Simulation summary

| formula | symmetry | system | theory | remark | change in relaxed ideal work of fracture per Os atom (energy at the new surface minus that in the bulk, negative if embrittling) [eV] | relative change in relaxed work of separation with respect to the pure crystal [%] |
|---|---|---|---|---|---|---|
| cubic iridium | No. 225 | brittle cleavage along a (111) sheet of Os solutes occupying Ir lattice sites, 3.91 Os per nm² or 1 per 4 primitive cells of the plane, neutral cell, cut between atomic planes 2.22 Å apart | PBEsol on rescaled r2SCAN geometries | the same calculation in r2SCAN missed its lab check | 0.28 | 3.4 |
| hexagonal elemental ruthenium | No. 194 | brittle cleavage along a (0001) sheet of Os solutes occupying Ru lattice sites, 3.95 Os per nm² or 1 per 4 primitive cells of the plane, neutral cell, cut between atomic planes 2.13 Å apart | RPBE on rescaled r2SCAN geometries | the same calculation in r2SCAN missed its lab check | 0.14 | 1.8 |